Q: What does PBEsol give for Si: the Si(001) surface with 3 Ge and 2 H added, and 1 Si removed, structure fd6be2?
A: The energy difference ΔE with respect to the starting configuration is 0.03 eV.

Q: What does PBE-D3(BJ) give for SiO2 with ATO topology at 315 K and 8 bar?
A: The framework energy relative to the quartz phase is 8.5 kJ/mol per T.

Task: estimate the r2SCAN+rVV10 result for KTaN2 (space group P4/nmm).
Answer: E_form -1.05 eV/atom

Task: estimate the HSE06 result for KNbS2 (space group P63/mmc).
Answer: calculated band gap 1.16 eV